{"formula": "AlIn3", "sg": "Pm-3m", "xc": "PBE", "bulk modulus [GPa]": 39}
{"formula": "fluorite ThO2", "case": "nitrogen-for-oxygen substitution (N_O), 1 in 16", "xc": "SevenNet-0 (machine-learned potential)", "substitution energy [eV]": 5.22}
{"formula": "TaMoPt4Si6", "sg": "Pm", "case": "neutral antisite molybdenum on the platinum sublattice (Mo_Pt) (site 2 of 4), 24-atom cell", "xc": "PBE", "mean outward shift of the defect site's first shell of neighbours [Å]": -0.003, "largest shift of a host atom [Å]": 0.116}
{"formula": "2H ε-GaSe", "case": "two-dimensional (2D) nanosheet, 4 layers", "xc": "PET-OMat-S+D3(BJ) (machine-learned potential)", "cleavage energy [J/m²]": 0.30}
{"formula": "Ir3PtAg4", "sg": "P-6m2", "xc": "PET-OMat-S (machine-learned potential)", "elastic constant C44 [GPa]": 31.38, "highest zone-centre vibration of the computed cell [cm⁻¹]": 215.7, "energy of mixing from IrAg and PtAg in the P-6m2 structure [meV/atom]": 16.22, "Poisson's ratio (Hill average)": 0.350, "longitudinal speed of sound in a polycrystal [km/s]": 4.121, "transverse speed of sound in a polycrystal [km/s]": 1.979}
{"formula": "CdMgZn2S4", "sg": "P3m1", "case": "neutral magnesium vacancy (V_Mg), 32-atom cell, from the pure elements", "xc": "LDA", "remark": "doubtful: it includes the strain energy of another functional's geometry", "formation energy [eV]": 5.86}
{"formula": "CuCdHf2O6", "sg": "R3", "xc": "PBE", "remark": "doubtful: a missing or small moment may come from starting with too little spin, or none", "density of states within about 0.4 eV of the Fermi level [states/eV per atom]": 0.410, "largest spin moment on one atom [μB]": 0.000}
{"formula": "zinc blende SiGe", "case": "indium-for-silicon substitution (In_Si), 1 in 27", "xc": "LDA", "remark": "doubtful", "net spin moment of the cell [μB]": 0.234, "largest spin moment on one atom [μB]": 0.018}
{"formula": "Cu", "xc": "PBEsol", "lattice constant a [Å]": 3.569, "density [g/cm³]": 9.283, "mean distance to the nearest neighbour [Å]": 2.524, "mean distance from Cu to its 12 nearest neighbours [Å]": 2.524, "experiment": "a = 3.62 Å (293 K), density = 8.9 g/cm³ (fcc, 298 K)"}
{"formula": "Mn3Ge", "sg": "P63/mmc", "case": "(0001)-oriented surface, 8.2 Å film", "xc": "PBEsol", "surface energy [J/m²]": 2.19}
{"formula": "Li3PSe4", "sg": "I-42m", "xc": "LDA", "formation energy [eV per atom]": -0.76}
{"formula": "ε-CoSi", "case": "(001)-oriented surface, 6.6 Å film", "xc": "RPBE", "work function [eV]": 4.38, "experiment": "CoSi (P213): work function = 4.87 eV (polycrystal)"}
{"formula": "B2 ZrRu", "sg": "Pm-3m", "case": "manganese-for-zirconium substitution (Mn_Zr), 1 in 16", "xc": "PBE", "substitution energy [eV]": 1.42}
{"formula": "InBPAs", "sg": "P3m1", "case": "(11-20)-oriented surface, 7.4 Å film", "xc": "PBE", "electron affinity [eV]": 4.10}
{"formula": "Zn3SeTe2", "sg": "C222", "xc": "revPBE", "remark": "doubtful: it includes the strain energy of another functional's geometry", "formation energy [eV per atom]": -0.52}
{"formula": "L10 FePt", "sg": "P4/mmm", "case": "(110)-oriented surface, 7.6 Å film", "xc": "PBE", "remark": "doubtful", "spin polarisation near the Fermi level [%]": -51.68}